Calculated properties

| Formula | Space group | Case | Theory | Remark | Result |
|---|---|---|---|---|---|
| Ag₂CuSbS₄ | I4̄2m | hole-type charge carriers | HSE06+SOC | - | peak thermoelectric power factor per relaxation time at 300 K 10 ×10¹⁰ W/(m K² s); peak thermoelectric power factor per relaxation time at 600 K 32 ×10¹⁰ W/(m K² s); peak thermoelectric power factor per relaxation time at 900 K 53 ×10¹⁰ W/(m K² s) |
| As₂SeS₂ | P2₁/c | hole-type charge carriers | HSE06+SOC | - | peak thermoelectric power factor per relaxation time at 900 K 36 ×10¹⁰ W/(m K² s) |
| Cd₂OS | I4̄2d | hole-type charge carriers | HSE06+SOC | - | highest power factor normalised by the relaxation time at 300 K with a Seebeck coefficient of magnitude no less than 100 microvolts per K 7.6 ×10¹⁰ W/(m K² s) |
| WMo₂Se₂S₄ | P3m1 | n-type carriers | r2SCAN+SOC | The undoped crystal's own electrons and holes change the coefficient by 10 μV/K or more up to 10¹⁹ per cm³ at 900 K, and the second set's often at heavier doping and lower temperature too. Those values hang on the gap, and on giving electrons and holes the same relaxation time. r2SCAN usually makes a gap too narrow. HSE06 gives these bands a gap of 1.08 eV | peak thermoelectric power factor per relaxation time at 300 K 6.8 ×10¹⁰ W/(m K² s); peak thermoelectric power factor per relaxation time at 600 K 17 ×10¹⁰ W/(m K² s); peak thermoelectric power factor per relaxation time at 900 K 27 ×10¹⁰ W/(m K² s) |
| C₁₁H₉CuIN₃O | P1̄ | hole-type charge carriers | HSE06+SOC | The holes are so heavy that they may hop rather than move in bands, which the calculation assumes | peak thermoelectric power factor per relaxation time at 300 K 0.41 ×10¹⁰ W/(m K² s); peak thermoelectric power factor per relaxation time at 600 K 0.26 ×10¹⁰ W/(m K² s) |
| SrBi2O6 | P63/mcm | holes | r2SCAN+SOC | - | peak thermoelectric power factor per relaxation time at 600 K 27 ×10¹⁰ W/(m K² s) |
| GaAlSbAs | R3m | n-type carriers | HSE06+SOC | - | highest power factor normalised by the relaxation time at 300 K with a Seebeck coefficient of magnitude no less than 100 microvolts per K 0.67 ×10¹⁰ W/(m K² s); highest power factor normalised by the relaxation time at 900 K with a Seebeck coefficient of magnitude no less than 100 microvolts per K 5.2 ×10¹⁰ W/(m K² s) |
| Ba₄Zr₃O₁₀ | I4/mmm | n-type carriers | r2SCAN+SOC | - | highest power factor normalised by the relaxation time at 300 K with a Seebeck coefficient of magnitude no less than 100 microvolts per K 6.2 ×10¹⁰ W/(m K² s) |
| Ca₃P₂ | C2/m | hole-type charge carriers | HSE06+SOC | - | peak thermoelectric power factor per relaxation time at 900 K 20 ×10¹⁰ W/(m K² s) |
| Ba₂LuBiO₆ | R3̄ | hole-type charge carriers | HSE06+SOC | - | peak thermoelectric power factor per relaxation time at 300 K 47 ×10¹⁰ W/(m K² s); peak thermoelectric power factor per relaxation time at 600 K 78 ×10¹⁰ W/(m K² s); peak thermoelectric power factor per relaxation time at 900 K 89 ×10¹⁰ W/(m K² s) |
| Ta₂NiSe₇ | C2/m | hole-type charge carriers | HSE06+SOC | - | peak thermoelectric power factor per relaxation time at 300 K 2.9 ×10¹⁰ W/(m K² s) |
| ordered Mg₀.₈Zn₀.₂Se | R3m | hole-type charge carriers | HSE06+SOC | - | peak thermoelectric power factor per relaxation time at 600 K 9.9 ×10¹⁰ W/(m K² s) |